Computed values

Crystal & Symmetry & System & Method & Remark & Result \\
\hline
YAlSe$_{3}$ & #14 & - & HSE06 & - & calculated bandgap energy 2.68 eV \\
Bi2Ir2O7 & Fd-3m & - & r²SCAN & - & minimum site-exchange energy of two unlike atoms 2.70 eV \\
Ag$_{2}$HgGeTe$_{4}$ & #82 & start: HSE06 & GW (G0W0 from HSE06) & - & calculated bandgap energy 0.69 eV \\
AgSn$_{4}$ & #68 & - & r²SCAN & - & bulk modulus 57 GPa \\
In$_{2}$TeS$_{4}$ & #132 & - & r²SCAN & - & shear modulus G 11 GPa; elastic modulus (E) 30 GPa \\
Rb3TaSe4 & Pnma & - & r²SCAN+rVV10 & - & enthalpy of formation -1.35 eV/atom \\
Sc$_{2}$Ta$_{3}$Ge$_{4}$(100) & #62 & - & r²SCAN & - & γ$_{surf}$ 1.99 J m⁻² \\
CaHfTeO6 & P312 & - & r²SCAN & - & shear modulus G 52 GPa; elastic modulus (E) 134 GPa \\
TaMo2 & I4/mmm & (110) surface & the study of adsorption in HSE06+D4 (starting from r²SCAN's structures) & - & E$_{ads}$(H) from HSE06+D4 -1.07 eV \\
alpha-lithium iridate & #12 & - & r²SCAN & - & ρ$_{calc}$ 7.87 g/cm^3; decomposition energy (negative if stable) -4 meV/atom; E$_{coh}$ 4.69 eV/atom \\
BaGdO$_{3}$(11-20) & #167 & - & r²SCAN & - & γ$_{surf}$ 0.60 J m⁻² \\
Mn$_{3}$Al(112) & #139 & - & r²SCAN & on (112), next to Al and Mn & dissociative chemisorption energy of N$_{2}$ with fragments on neighbouring sites at the r²SCAN level -1.58 eV \\